Computed values

With HSE06 hybrid DFT, we obtain for Ru3ZnSiGe (I4/mmm) an energy of formation of -0.46 eV/atom. With DFT-LDA, we obtain for Ga₄Al₄TeSe₇ (P3m1) (remark: doubtful: it includes the strain energy of another functional's geometry) an energy of formation of -0.57 eV/atom. Calculations on LuTaSe₄ (C2/c) with r2SCAN meta-GGA yield an energy of formation of -1.23 eV/atom. With DFT-LDA, we obtain for LaCuAl₅ (P4/mmm) an energy of formation of -0.24 eV/atom. With GGA-PBEsol, we obtain for HfIrAl (F-43m) an energy of formation of -0.67 eV/atom. Calculations on K₄Na₂AsSb (P6̄m2) with r2SCAN meta-GGA yield an energy of formation of -0.54 eV/atom. Calculations on Na₃Ta₂NbO₉ (Cmmm) with GGA-PBEsol yield an energy of formation of -2.63 eV/atom. With GGA-PBEsol, we obtain for NiPtAu₈ (P4/m) an energy of formation of 0.04 eV/atom. With r2SCAN meta-GGA, we obtain for SnNiSb (F4̄3m) an energy of formation of -0.04 eV/atom. Calculations on In₄Se₃S₃ (Cm) with rVV10 yield an energy of formation of -0.56 eV/atom. Calculations on LaIn (Imma) with HSE06 hybrid DFT (remark: doubtful: it includes the strain energy of another functional's geometry) yield an energy of formation of -0.63 eV/atom. Calculations on Zr₄Ta₃TiGe₄ (I4̄2m) with r2SCAN+SOC yield an energy of formation of -0.73 eV/atom. With GGA-PBEsol, we obtain for Rb2YScS4 (P2/m) an energy of formation of -1.85 eV/atom. Calculations on AgAlSeS (Cc) with mBEEF yield an energy of formation of -0.81 eV/atom. Calculations on CuAuCdGeTe4 (I-4) with PET-OMAD-S (machine-learned potential) yield an energy of formation of -0.09 eV/atom. With RPA@r2SCAN, we obtain for BaAgSn (P-6m2) (remark: doubtful: it includes the strain energy of another functional's geometry) an energy of formation of -0.53 eV/atom. Calculations on K₂PbSeSO₈ (R3m) with MACE-MPA-0 (machine-learned potential) yield an energy of formation of -1.61 eV/atom. With r2SCAN+D3(BJ)-ATM, we obtain for Cs₂SeF₂BrCl₃ (Fmm2) an energy of formation of -1.70 eV/atom. Calculations on In₃AlAs₄ (R3m) with MS-PBEl yield an energy of formation of -0.30 eV/atom. Calculations on VFeCoSi (F4̄3m) with RPA@PBEsol (remark: doubtful: it includes the strain energy of another functional's geometry) yield an energy of formation of -0.37 eV/atom. Calculations on MgScHf₂N (P4/mmm) with r2SCAN meta-GGA yield an energy of formation of -0.78 eV/atom. With DFT-LDA, we obtain for KMg₂GaO₄ (I4̄2m) (remark: doubtful: it includes the strain energy of another functional's geometry) an energy of formation of -2.38 eV/atom. Calculations on Sc2Co4BCSi2 (Amm2) with MACE-MPA-0 (machine-learned potential) yield an energy of formation of -0.54 eV/atom. Calculations on Mo₂MnVPt₄ (Cmmm) with GGA-PBEsol yield an energy of formation of -0.36 eV/atom.